First-principles data

Eu1 H1 P1 Zn1 (space group No. 186) was studied in DFT (r2SCAN), where its volume equals 17.5 Å³/atom.

BaErReN4 (space group P21/m) was studied in DFT (r2SCAN), where its volume equals 17.4 Å³/atom.

intermetallic Hf2Ga2Al3 (space group No. 12) was studied in DFT (r2SCAN), where its volume equals 17.1 Å³/atom.

Ba5Au2Ge2 (barium gold germanide) (space group No. 64) was studied in DFT (r2SCAN), where its volume equals 35.7 Å³/atom.

CdI2Cl8 (space group C2/c) was studied in r²SCAN+rVV10, where its volume equals 29.4 Å³/atom.

Within DFT (r2SCAN), Ge1 Si1 Ti1 (space group No. 63) is found to have a volume of 15.1 Å³/atom.

Within DFT (r2SCAN), intermetallic Ag4Zn3 (space group No. 191) is found to have a volume of 16.1 Å³/atom.

Ag3 Se2 Te1 (space group No. 12) was studied in r²SCAN+rVV10, where its volume equals 24.4 Å³/atom.